Calculated properties

Ba3Y4O9 (space group No. 148) was studied in mTASK, where its CBM effective mass equals 1.70 m₀.

Within r²SCAN, MnAlF5 (space group No. 71) (+2.4% equibiaxial strain in (100)) (remark: without LO-TO splitting) is found to have a highest Γ-point phonon frequency of 724 cm^-1.

Within PBEsol, Pb2MgSnSe4 (space group No. 10) (+1.5% [010] uniaxial strain) is found to have a frequency of the lowest Γ-point optical mode (negative values denote imaginary frequencies) of 37.20 cm^-1.

Zr3TiZn2N2 (space group No. 6) was studied in r²SCAN, where its DOS near E_F (about ±0.4 eV) equals 0.433 states/eV per atom, its highest zone-center phonon frequency of the computed cell equals 554.4 cm^-1 and its energy of mixing ΔE_mix (reference states: Ti2ZnN and Zr2ZnN, both in space group R-3m) equals 11.72 meV per atom.

Within GFN1-xTB (tight binding), TiO2(B) (space group No. 12) (+0.5% [010] uniaxial strain) is found to have an energy relative to the unstrained structure of 0.137 meV per atom and a tension-positive uniaxial stress of 0.821 GPa.

WAg2Cu (space group No. 139) was studied in HSE06, where its calculated electronic band gap equals 0.00 eV.

Sc3N2S (space group No. 71) was studied in PBEsol, where its bulk modulus equals 159 GPa.

Within r²SCAN, BaV2O6 (space group No. 21) is found to have a calculated electronic band gap of 3.14 eV.

La2CuZnN (space group No. 123) was studied in v2-sregTM, where its calculated electronic band gap equals 0.00 eV.

BiTlF6 (space group No. 148) (+2.4% equibiaxial strain in (10-10)) was studied in LDA, where its calculated electronic band gap equals 2.08 eV.

Ba2TeO (space group No. 123) was studied in PBEsol, where its G_Hill equals 23.21 GPa, its Hill Young's modulus E_H equals 58.26 GPa, its highest zone-center phonon frequency of the computed cell equals 168.6 cm^-1, its VRH Poisson's ratio equals 0.255, its longitudinal wave velocity of the polycrystalline aggregate equals 3.691 km/s and its polycrystalline transverse sound velocity equals 2.116 km/s.

SnGeSSe (space group No. 160) (+3% equibiaxial strain in (0001)) was studied in r²SCAN, where its strain perpendicular to the (0001) plane equals -4.785 %.

MgCd4O5 (space group No. 82) (-0.75% [001] uniaxial strain) was studied in MACE-MPA-0 (machine-learned potential), where its energy relative to the unstrained structure equals 0.089 meV per atom and its tension-positive uniaxial stress equals -0.234 GPa.

Within PET-OMat-S (machine-learned potential), ZrAlGe (space group No. 189) (remark: without LO-TO splitting) is found to have a highest Γ-point phonon frequency of 288 cm^-1.

WNb2C2Si (space group P63/mmc) was studied in HSE06, where its mean atomic volume equals 12.5 Å^3/atom.

Within HSE06, Li2CdSnSe2Te2 (space group No. 5) is found to have a CBM effective mass of 0.18 m₀.